Formula  Space group  Functional  Remark  Energy relative to the composition-weighted average of Ti$_{2}$WCo$_{3}$Ge$_{3}$ and Ti$_{2}$WCo$_{3}$Al$_{3}$ in their Amm2 forms [meV atom⁻¹]
Al$_{2}$Co$_{3}$WTi$_{2}$Ge  Pm  DFT (LDA)  doubtful: it includes the strain energy of another functional's geometry  -12.92
AlCo$_{3}$WTi$_{2}$Ge$_{2}$  Pm  DFT-r2SCAN  doubtful: the cell and its end members may not have kept one structure  17.85